formula	symmetry	case	theory	remark	result
rhombohedral MnTiSe3	R3m	2D sheet, 1 layer	rev-vdW-DF2	not the ground state	density of states N(E) averaged over approximately E_F ± 0.2 eV 0.667 states/eV per atom; spin polarization ratio near the Fermi energy 51.48 %; maximum local spin moment 3.892 μB
rutile VO2	P42/mnm	(100) surface, 6.8 Å film	r²SCAN	-	density of states N(E) averaged over approximately E_F ± 0.2 eV 0.342 states/eV per atom; spin polarization ratio near the Fermi energy 100 %; maximum local spin moment 1.540 μB
metallic silver (Ag)	-	film with its surfaces parallel to the (111) planes, about 10 Å thick, with Al for the outermost Ag	PBEsol	-	density of states N(E) averaged over approximately E_F ± 0.2 eV 0.400 states/eV per atom
nickel monosilicide (NiSi)	-	film with its surfaces parallel to the (001) planes, about 11 Å thick	PBEsol	-	density of states N(E) averaged over approximately E_F ± 0.2 eV 0.412 states/eV per atom
YInN2	P4/mmm	(110) surface, 4.8 Å film	PBE	doubtful	density of states N(E) averaged over approximately E_F ± 0.2 eV 0.108 states/eV per atom
tetragonal Fe2PtPd(100) surface	I4/mmm	7.6 Å film	PBEsol	-	density of states N(E) averaged over approximately E_F ± 0.2 eV 1.000 states/eV per atom; spin polarization ratio near the Fermi energy -64.42 %; maximum local spin moment 3.101 μB
rhombohedral CoNiSi4(11-20) surface	R-3m	3.8 Å film	PBE	-	density of states N(E) averaged over approximately E_F ± 0.2 eV 0.495 states/eV per atom
orthorhombic WMo2(100) surface	Fmmm	4.7 Å film	WC	-	density of states N(E) averaged over approximately E_F ± 0.2 eV 1.471 states/eV per atom